Crystal, Space group, Case, Theory, Remark, Result
hafnium zirconate (HfZrO4), "Pc, #7", "Y incorporated on the Zr sublattice, polar orthorhombic phase, alternating Hf/Zr (001) layers, charge state 0, S = 1/2, approximately C1 symmetry", DD-PBE0 on HSE06 geometries, "a lower, rearranged state exists", combined contribution of all hafnium atoms to the net spin magnetisation -0.03 electrons; combined contribution of all oxygen atoms to the net spin magnetisation 1.04 electrons; combined contribution of all yttrium atoms to the net spin magnetisation 0.00 electrons; combined contribution of all zirconium atoms to the net spin magnetisation -0.01 electrons
AlF3(a) → AlF2(a) + F(a) on the Pt(111) facet, -, -, rev-vdW-DF2, this method missed its lab check, "forward activation barrier from the adsorbed reactant 1.22 eV; E_a,app (from the gas-phase reactant) 0.22 eV"
hydroxylated (101) face of α-cristobalite SiO2 with 4.9 OH nm⁻² present as single silanols, -, "band of the bend of OH bonded to Hf and Si (one mode per cell) at the reacting site after the step Hf-O-H* + Ti(OMe)4 → Hf-O-Ti(OMe)3* + MeOH (earlier: HfCl4 binds at O-H and loses Cl as HCl, then H2O replaces the grafted group's Cl with OH, releasing HCl (three times)), 1.6 nm² surface cell", DFT-PBEsol, such values missed their lab check in r2SCAN+rVV10; the product may have lower forms, harmonic frequency ω 969 cm^-1
amorphous InGaZnO4 capped with amorphous SiO2 (model no. 2), -, Si atom (bonded to 4 O at 1.58 to 1.77 Å; 3.1 Å from the defect's centre; 5.5 Å into the amorphous SiO2 from the interface) at an O vacancy with added H (charge +3; 4.6 Å into the amorphous SiO2 from the interface) in a stack, HSE06 ΔSCF, atoms' shifts narrowly missed their lab check; one small model of the interface; includes a wider rearrangement of the stack; atoms move off their sites; the passivant doesn't stay bonded at the defect; the frozen core made Si's shifts 12% too large in test molecules, change in the same atom's Si 2p binding energy on introducing the defect 2.53 eV